First-principles data

PBEsol+SOC gives tetragonal Co2HfSc (P4/mmm) an average DOS within approximately ±0.2 eV of the Fermi level of 0.535 states/eV per atom, a maximum atom-resolved spin moment of 0.763 μ_B and a maximum magnitude of the site-projected orbital moment of 0.046 μ_B.
vdW-DF3-opt1 predicts that the (100) face of tetragonal Sn2IrRhCa (P4/nmm) (6.6 Å thin film) has an average DOS within approximately ±0.2 eV of the Fermi level of 0.517 states/eV per atom.
DFT (r2SCAN) predicts that a (110) surface slab of ZnAu2Hf (about 9 Å thick, with scandium in place of the outermost hafnium) (remark: doubtful) has an average DOS within approximately ±0.2 eV of the Fermi level of 0.553 states/eV per atom.
HSE03 gives the (11-20) face of hexagonal GaNiV (P-6m2) (6.1 Å thin film) an average DOS within approximately ±0.2 eV of the Fermi level of 0.867 states/eV per atom.
hybrid DFT (HSE06) gives the (10-10) face of hexagonal Nb3Ti3Ge2Si (P-62m) (17.7 Å thin film) an average DOS within approximately ±0.2 eV of the Fermi level of 0.344 states/eV per atom.
hybrid DFT (HSE06) predicts that the (110) face of tetragonal PdMoHf2 (P4/mmm) (4.7 Å thin film) has an average DOS within approximately ±0.2 eV of the Fermi level of 0.768 states/eV per atom.
mBEEF predicts that the (110) face of orthorhombic SnWS3Se (Imm2) (5.1 Å thin film) (remark: doubtful) has an average DOS within approximately ±0.2 eV of the Fermi level of 0.362 states/eV per atom.
DFT-PBEsol gives the (101) face of tetragonal PdNb2 (I4/mcm) (7.9 Å thin film) an average DOS within approximately ±0.2 eV of the Fermi level of 1.140 states/eV per atom.
hybrid DFT (HSE06) predicts that the (110) surface of Pd2AuBi (Fm-3m) (7.0 Å film) has an average DOS within approximately ±0.2 eV of the Fermi level of 0.315 states/eV per atom.
r²SCAN+rVV10 predicts that the (001) face of monoclinic AlCoLa (P21/c) (10.1 Å thin film) has an average DOS within approximately ±0.2 eV of the Fermi level of 0.651 states/eV per atom.
DFT (r2SCAN) gives the (0001) face of trigonal Bi2Hg (P-3m1) (10.7 Å thin film) an average DOS within approximately ±0.2 eV of the Fermi level of 0.894 states/eV per atom.
DFT (r2SCAN) gives the (001) face of monoclinic In5Cu2Sr (C2/m) (8.1 Å thin film) an average DOS within approximately ±0.2 eV of the Fermi level of 0.431 states/eV per atom.
r²SCAN+SOC gives rhombohedral ordered Ta1.5Nb1.5Pt (R32) an average DOS within approximately ±0.2 eV of the Fermi level of 1.036 states/eV per atom.
DFT (r2SCAN) predicts that the (110) surface of MnFe2Co3 (P4/mmm) (8.0 Å film) has an average DOS within approximately ±0.2 eV of the Fermi level of 0.512 states/eV per atom and a maximum atom-resolved spin moment of 3.797 μ_B.
rev-vdW-DF2 gives a two-dimensional crystal of trigonal GeSeTe (P3m1) (number of layers: 4) an average DOS within approximately ±0.2 eV of the Fermi level of 0.714 states/eV per atom.
optB88-vdW predicts that the (110) face of cubic IrRuZrSc (F-43m) (11.4 Å thin film) has an average DOS within approximately ±0.2 eV of the Fermi level of 0.721 states/eV per atom.